Calculations on a short-circuited TiN(111)/ZrO<sub>2</sub>(001)/TiN(111) capacitor with a polar Pca2_1 film and Ti-terminated electrodes (8 cation planes thick, rock-salt TiN strained to fit the film, abrupt single-domain model, polarization counted from cubic fluorite, with 1/2 O added for each outermost cation at its top interface, at the bottom electrode) with TASK on r2SCAN+rVV10 geometries (remark: the same calculation in r2SCAN+rVV10 missed its lab check; a band edge is near the Fermi level in r2SCAN+rVV10, so carriers may spill into the film; electrons in the film probably pin an interface's barrier; includes any change in the interface's bonding) yield an electron barrier change ΔΦ<sub>n</sub> upon polarization switching (away from the electrode minus toward it) of 0.96 eV.
Calculations on the gas-phase ligand exchange MoO<sub>2</sub>F<sub>2</sub> + HN(CH<sub>3</sub>)<sub>2</sub> → MoO<sub>2</sub>(N(CH<sub>3</sub>)<sub>2</sub>)F + HF with PBE0-D3(BJ)//ωB97X-D3(BJ) (remark: the same calculation in ωB97M-V missed its lab check on transition metals' reaction enthalpies) yield a heat of reaction ΔH at 298 K of 9.3 kJ mol⁻¹.
With TASK, we obtain for an O vacancy with added Cl near the interface of monoclinic HfO<sub>2</sub>(001) on amorphous SiO<sub>2</sub> (located in the monoclinic-phase HfO<sub>2</sub>, 0.7 Å off interface #1) (remark: one site in one model; the same calculation in HSE06 missed its lab check) a thermodynamic transition level ε(0/-1) referenced to the valence band maximum of monoclinic HfO<sub>2</sub> of 5.15 eV.
Calculations on bismuth at the aluminum position in alpha-aluminum fluoride with r2SCAN with HSE06 band edges (remark: such peaks were too low in GaN) yield an E<sub>em</sub> (radiative e⁻ capture, initial charge +1) of 6.59 eV.
With transition-state theory on RPBE//r2SCAN+rVV10, we obtain for the reaction OH* + MeOH → OMe* + H2O (surface group's replacement) on monoclinic HfO<sub>2</sub>(-111) hydroxylated to 2.3 terminal OH/nm² and 2.3 bridging OH/nm² (1.31 nm² surface cell) (remark: not checked against measurements; the barrier may be largely the molecule's release from another site; the products lie above the transition state) a log10 surface reaction rate constant (s⁻¹, from the adsorbed state, 100 °C) of 7.1, a log10 surface reaction rate constant (s⁻¹, from the adsorbed state, 200 °C) of 8.2, a log10 surface reaction rate constant (s⁻¹, from the adsorbed state, 300 °C) of 9.0 and a log10 surface reaction rate constant (s⁻¹, from the adsorbed state, 400 °C) of 9.6.
Calculations on nitrogen at the oxygen position in hexagonal lanthanum oxide (net spin moment: 1 μB for charge +2, 0 μB for charge +1) with DFT-HSE06 (remark: one charge is never the lowest (negative U); such values missed their lab check) yield a Franck–Condon shift d<sub>FC</sub> in charge state +2, from the geometry of charge state +1 of 1.29 eV, a Huang–Rhys factor in charge state +2, starting from the geometry of charge state +1 of 43, an energy of the effective phonon mode at charge +2, 1D configuration coordinate for the +2/+1 transition of 26 meV, a Franck–Condon shift d<sub>FC</sub> in charge state +1, from the geometry of charge state +2 of 1.24 eV, a Huang–Rhys factor in charge state +1, starting from the geometry of charge state +2 of 44 and an energy of the effective phonon mode at charge +1, 1D configuration coordinate for the +2/+1 transition of 24 meV.
Calculations on Zr(NEtMe)4 adsorbed on GaN(0001), with OH on three in four of the top Ga atoms and H2O on the rest (undissociated, 0.95 molecules/nm²) with r2SCAN+rVV10 (remark: the slab has an unscreened polarization field; the surface is metastable, as it has a lower form; at best metastable, as a reacted form is lower in r2SCAN+rVV10) yield a net charge of the adsorbed species by Bader partitioning of 0.12 e and an adsorption-induced vacuum level shift of -0.16 eV.
With DFT-r2SCAN, we obtain for a Ga atom (bonded to 5 O; to 6 O without the defect; 2.64 Å from the defect) at interstitial H (charge +1; as a hydroxyl; nearest metals Ga at 2.3 Å, Ga at 2.6 Å, Ga at 2.7 Å, Ga at 2.7 Å and Ga at 2.9 Å) in Ga<sub>2</sub>O<sub>3</sub> (amorphous) (remark: such values missed their lab check; a learned potential made the glass) a ⁷¹Ga QCC (C_Q) of -19.1 MHz and an electric field gradient asymmetry parameter of 0.66.